{"formula": "Ta8MoGa2Sn (11-4) surface", "sg": "C2/c", "xc": "r²SCAN", "γ_surf [J/m^2]": 2.18}
{"formula": "Sr4Ga8Ge15", "sg": "R3", "case": "(10-10) surface", "xc": "r2SCAN+rVV10", "remark": "may be polar", "γ_surf [J/m^2]": 0.95}
{"formula": "Zr3CdO (001) surface", "sg": "Cmcm", "xc": "r²SCAN", "γ_surf [J/m^2]": 1.66}
{"formula": "ZnBeTeSe (01-15) surface", "sg": "R3m", "xc": "r2SCAN+rVV10", "remark": "may be polar", "γ_surf [J/m^2]": 0.76}
{"formula": "Mg2HgTe3", "sg": "Cc", "case": "(010) surface", "xc": "r2SCAN+rVV10", "γ_surf [J/m^2]": 0.36}
{"formula": "paratellurite (tellurium dioxide)", "case": "(201)-oriented surface", "xc": "r²SCAN", "γ_surf [J/m^2]": 0.47}
{"formula": "Mg3PbO (210) surface", "sg": "Pm-3m", "xc": "r2SCAN+rVV10", "γ_surf [J/m^2]": 0.85}
{"formula": "Tl8Al6Si6O24ClF (211) surface", "sg": "P23", "xc": "r²SCAN", "remark": "may be polar", "γ_surf [J/m^2]": 1.09}
{"formula": "Be7SnTe8 (11-21) surface", "sg": "P3m1", "xc": "GGA-PBEsol", "γ_surf [J/m^2]": 0.46}
{"formula": "hexagonal epsilon-niobium mononitride (10-10) surface", "xc": "r²SCAN", "γ_surf [J/m^2]": 1.90}
{"formula": "ordered Sb2Te0.5S2.5 (021) surface", "sg": "Pmn2_1", "xc": "r2SCAN+D4", "γ_surf [J/m^2]": 0.21}
{"formula": "MgIn4Se7 (31-1) surface", "sg": "C2", "xc": "r²SCAN", "γ_surf [J/m^2]": 0.50}
{"formula": "V2MoC3 (10-10) surface", "sg": "P-6m2", "xc": "r²SCAN", "γ_surf [J/m^2]": 2.34}
{"formula": "Ga2GeTe (211) surface", "sg": "I-42d", "xc": "r2SCAN+rVV10", "γ_surf [J/m^2]": 0.76}
{"formula": "CdGe4Si4S", "sg": "R3m", "case": "(01-15) surface", "xc": "r²SCAN", "remark": "may be polar", "γ_surf [J/m^2]": 1.16}
{"formula": "Mg8Ni3Mn2O13", "sg": "Cm", "case": "(311) surface", "xc": "r2SCAN+U", "γ_surf [J/m^2]": 1.02}
{"formula": "GaSeCl", "sg": "P3m1", "case": "(11-22) surface", "xc": "r2SCAN+rVV10", "γ_surf [J/m^2]": 0.42}
{"formula": "LiGaSi2SeS (0001) surface", "sg": "P-3m1", "xc": "r2SCAN+rVV10", "γ_surf [J/m^2]": 0.13}
{"formula": "Rh3IrS6 (100) surface", "sg": "P-1", "xc": "r2SCAN+rVV10", "γ_surf [J/m^2]": 1.14}
{"formula": "Ir3Ge7", "sg": "Im-3m", "case": "(211) surface", "xc": "r²SCAN", "γ_surf [J/m^2]": 0.94}
{"formula": "AlIrO3 (10-10) surface", "sg": "P6_3/mmc", "xc": "r²SCAN", "γ_surf [J/m^2]": 2.26}
{"formula": "ordered Sn0.5Ge0.5S (001) surface", "sg": "P2_1", "xc": "r2SCAN+rVV10", "γ_surf [J/m^2]": 0.36}
{"formula": "BaSnTe2 (0001) surface", "sg": "R-3m", "xc": "r²SCAN", "γ_surf [J/m^2]": 0.22}
{"formula": "Mo10Re3Al (001) surface", "sg": "P4/mmm", "xc": "r²SCAN", "γ_surf [J/m^2]": 2.76}